{"formula": "Mg5RhAg", "sg": "P4/mmm", "case": "V_Mg^0 defect (11-fold site), calculated in a cell of 28 atoms", "xc": "DFT (r2SCAN)", "average DOS within approximately ±0.4 eV of the Fermi level [states/eV per atom]": 0.374}
{"formula": "MgV4O10", "sg": "P-1", "case": "v_V^0 defect (6-fold site), calculated in a cell of 30 atoms", "xc": "DFT (PBEsol)", "average DOS within approximately ±0.4 eV of the Fermi level [states/eV per atom]": 0.016, "total magnetic moment per cell [μB]": 1, "max. atomic spin moment ms [μB]": 0.428}
{"formula": "Mo3VS5Se3", "sg": "P3m1", "xc": "mBEEF", "average DOS within approximately ±0.4 eV of the Fermi level [states/eV per atom]": 0.111, "spin polarization near EF [%]": -28.28, "max. atomic spin moment ms [μB]": 1.146}
{"formula": "Rh2Ni5Al7", "sg": "P2/m", "case": "V_Al^0 defect (site 4 of 4), calculated in a cell of 28 atoms", "xc": "DFT-LDA", "average DOS within approximately ±0.4 eV of the Fermi level [states/eV per atom]": 0.454}